{"formula": "Sr4CuCoN4", "sg": "C2/m", "xc": "r2SCAN meta-GGA", "lattice constant a [Å]": 13.11, "cell length b [Å]": 3.833, "unit cell dimension c [Å]": 7.605, "calculated density [g/cc]": 4.814, "mean nearest-neighbour (NN) spacing [Å]": 2.086, "angle between the a and c axes of the conventional cell [degrees]": 107.3}